an extra B atom in amorphous Ti35Si22N43, in one cell, at the highest saddle of the easiest endless path, with nearby atoms Si 1.89, Si 2.00, Ti 2.08, Si 2.12 Å away
functional: r2SCAN
remark: a learned potential made the glass; no mode is imaginary here, as the unstable one also moves the host
B vibrational frequency (frozen host, lowest of three modes): 289 cm-1
B local vibrational mode (LVM) frequency (middle of three, fixed host): 507 cm-1
wavenumber of the highest of three localised boron modes in a rigid host: 806 cm-1